DFT results

- monoclinic hafnium dioxide, Ta_Hf–Lu_Hf pair, charge -1, spin 1/2, about C1 symmetry, nucleus: Ta with 7 O at 2.00 to 2.24 Å, part of the defect and with the most spin: HSE06 local spin population from Voronoi analysis 0.682 electrons, l = 0 projected spin population in the atom's PAW sphere 0.080 electrons, p-orbital spin population in the atom's PAW sphere 0.001 electrons, atomic d spin population ρd (PAW sphere) 0.676 electrons, f-orbital spin population in the atom's PAW sphere 0.001 electrons
- cubic Y2O3 (Ia-3), vacancy of Y next to interstitial H, charge -1, spin 1/2, on the Y site with 6 O at a mean 2.28 Å, about C1 symmetry, nucleus: Y with 6 O at 2.19 to 2.31 Å, 2.29 Å from the atom with the most spin: PBEsol on HSE06 geometries (remark: this charge is never the stable one) local spin population from Voronoi analysis -0.011 electrons
- 4H-carborundum, Mg_Si–B_Si pair, 4H polytype, charge 0, spin 3/2, on the quasi-cubic site of Si and the quasi-cubic site of Si, about C1 symmetry, nucleus: Si with 4 C at 1.85 to 1.88 Å, 5.08 Å from the atom with the most spin: PBEsol on HSE06 geometries (remark: the ground state is unsure) local spin population from Voronoi analysis 0.009 electrons
- aluminium nitride, Pt_Al defect, charge 0, spin 3/2, about C3v symmetry, nucleus: Pt with 4 N at 2.09 to 2.10 Å, part of the defect and with the most spin: PBEsol on HSE06 geometries local spin population from Voronoi analysis 1.368 electrons
- cubic diamond (carbon), Ru_C defect, charge +1, spin 1/2, about D2d symmetry, nucleus: Ru with 12 C at 1.82 to 2.58 Å, part of the defect and with the most spin: DD-PBE0 on HSE06 geometries local spin population from Voronoi analysis 0.763 electrons
- zinc-blende SiGe (F-43m, #216), Cr_Si defect, an ordered alloy, charge -1, spin 3/2, about C3v symmetry, nucleus: Si with 4 Ge at 2.40 to 2.41 Å, 3.91 Å from the atom with the most spin, mean of 6 alike: PBEsol on HSE06 geometries (remark: may be spin-contaminated) local spin population from Voronoi analysis -0.003 electrons
- elemental silicon, Cu_i–Ge_Si pair, charge 0, spin 1/2, about C2v symmetry, nucleus: Si with 4 Si at 2.35 to 2.36 Å, 4.8 Å from the atom with the most spin, mean of 2 alike: PBEsol on HSE06 geometries (remark: probably depends on the cell's size) local spin population from Voronoi analysis 0.021 electrons
- zinc(II) oxide, Sn_Zn–Ag_Zn pair, charge +2, spin 1/2, about C1 symmetry, nucleus: Zn with 4 O at 1.96 to 1.98 Å, 3.47 Å from the atom with the most spin: DD-PBE0 on HSE06 geometries local spin population from Voronoi analysis 0.005 electrons
- bixbyite indium sesquioxide, Ga_In–Ga_In pair, charge +1, spin 1/2, on the In site with 6 O at a mean 2.18 Å and the In site with 6 O at a mean 2.19 Å, about C1 symmetry, nucleus: Ga with 5 O at 1.90 to 2.06 Å, part of the defect, 2.75 Å from the atom with the most spin: PBEsol on HSE06 geometries local spin population from Voronoi analysis -0.003 electrons
- zinc-blende GaP (F-43m), O on P's site next to Si on Ga's site, charge -1, spin 1/2, about C1 symmetry, nucleus: P with 4 Ga at 2.35 to 2.57 Å, 5.22 Å from the atom with the most spin: PBEsol on HSE06 geometries (remark: this charge is never the stable one) local spin population from Voronoi analysis 0.050 electrons
- hafnium zirconate (Pc, #7), H_i–La_Zr pair, polar orthorhombic phase, Hf and Zr in alternate (001) planes, charge +1, spin 1/2, about C1 symmetry, nucleus: La with 8 O at 2.30 to 2.91 Å and 1 H at 2.92 Å, part of the defect, 2.31 Å from the atom with the most spin: r2SCAN on HSE06 geometries (remark: a lower, rearranged state exists) local spin population from Voronoi analysis 0.034 electrons
- gallium(III) nitride, V_N–Mn_Ga pair, charge -1, spin 2, about C1 symmetry, nucleus: Ga with 3 N at 1.96 to 2.00 Å, 2.82 Å from the atom with the most spin: HSE06 (remark: may be spin-contaminated) local spin population from Voronoi analysis -0.054 electrons, l = 0 projected spin population in the atom's PAW sphere -0.019 electrons, p-orbital spin population in the atom's PAW sphere -0.016 electrons, atomic d spin population ρd (PAW sphere) -0.002 electrons
- α-aluminium oxide (R-3c, #167), Zr_Al–La_Al pair, charge -1, spin 1, about C1 symmetry, nucleus: Zr with 6 O at 2.08 to 2.24 Å, part of the defect and with the most spin: DD-PBE0 on HSE06 geometries local spin population from Voronoi analysis 1.127 electrons
- β-trisilicon tetranitride (P63/m, #176), Tc_Si defect, charge 0, spin 1/2, about Cs symmetry, nucleus: Tc with 4 N at 1.87 to 2.02 Å, part of the defect and with the most spin: r2SCAN on HSE06 geometries local spin population from Voronoi analysis 0.712 electrons
- tetragonal strontium titanium oxide (I4/mcm, #140), Ni_Ti defect, charge -1, spin 1/2, about C1 symmetry, nucleus: Ti with 6 O at 1.89 to 2.04 Å, 3.89 Å from the atom with the most spin: r2SCAN on HSE06 geometries (remark: some of the distortion may be the host's own) local spin population from Voronoi analysis 0.003 electrons
- monoclinic zirconium oxide, Ti_Zr–C_O pair, charge -1, spin 1/2, on the O site with 4 Zr at a mean 2.21 Å, about C1 symmetry, nucleus: Zr with 6 O at 2.04 to 2.32 Å and 1 C at 2.26 Å, 2.26 Å from the atom with the most spin: r2SCAN on HSE06 geometries (remark: this charge is never the stable one) local spin population from Voronoi analysis 0.026 electrons
- indium(III) phosphide, V_In–Si_In pair, charge -1, spin 1/2, about C1 symmetry, nucleus: Si with 4 P at 2.24 to 2.33 Å, part of the defect, 4.98 Å from the atom with the most spin: DD-PBE0 on HSE06 geometries local spin population from Voronoi analysis 0.000 electrons
- hexagonal La2O3 (P-3m1), F on O's site next to Ge on La's site, charge -1, spin 1/2, on the O site with 4 La at a mean 2.39 Å, about C1 symmetry, nucleus: La with 7 O at 2.34 to 3.10 Å, 3.72 Å from the atom with the most spin: HSE06 (remark: this charge is never the stable one) local spin population from Voronoi analysis 0.032 electrons, p-orbital spin population in the atom's PAW sphere 0.001 electrons, atomic d spin population ρd (PAW sphere) 0.007 electrons, f-orbital spin population in the atom's PAW sphere 0.003 electrons
- hexagonal boron nitride, Mg_B–C_N pair, at the measured lattice, charge +1, spin 1/2, about Cs symmetry, nucleus: C with 2 B at 1.49 Å and 1 Mg at 2.10 Å, part of the defect, 2.69 Å from the atom with the most spin: r2SCAN on HSE06 geometries local spin population from Voronoi analysis -0.090 electrons
- HfSiO4 (I41/amd), Al on Si's site next to F on O's site, charge -1, spin 1/2, about Cs symmetry, nucleus: O with 1 Si at 1.60 Å and 2 Hf at 2.18 to 2.19 Å, 2.18 Å from the atom with the most spin, mean of 2 alike: r2SCAN on HSE06 geometries (remark: this charge is never the stable one) local spin population from Voronoi analysis 0.038 electrons
- germanium, N_Ge–Ga_Ge pair, at the measured lattice, charge -1, spin 1/2, about C3v symmetry, nucleus: Ge with 4 Ge at 2.45 to 2.46 Å, 9.67 Å from the atom with the most spin, mean of 3 alike: PBEsol on HSE06 geometries (remark: the cell is far too small for this state; sensitive to the k-mesh) local spin population from Voronoi analysis 0.005 electrons
- anatase TiO2 (I41/amd), Cr on Ti's site, charge +2, spin 1, about Cs symmetry, nucleus: Cr with 6 O at 1.62 to 2.06 Å, part of the defect and with the most spin: PBEsol on HSE06 geometries (remark: a lower, rearranged state exists; the ground state is unsure; not a gapped ground state in this method) local spin population from Voronoi analysis 0.949 electrons
- rutile SnO2 (P42/mnm), Ni on Sn's site, charge -2, spin 1, about D2h symmetry, nucleus: Sn with 6 O at 2.01 to 2.09 Å, 3.68 Å from the atom with the most spin, mean of 4 alike: PBEsol on HSE06 geometries (remark: not a gapped ground state in this method) local spin population from Voronoi analysis 0.001 electrons